Simulation summary

DFT (r2SCAN) predicts that a V_O–H pair near the monoclinic HfO2(001)/amorphous SiO2 heterointerface (0.6 Å into the a-SiO2 from interface 1) (remark: one site in one model; a metastable level in HSE06; the passivant doesn't stay bonded at the defect; a nearby site is lower; a lower state of another sort isn't counted; includes a wider rearrangement of the stack; the same calculation in HSE06 missed its lab check) has an E_t − E_V (+3/+2, m-HfO2) of 3.48 eV.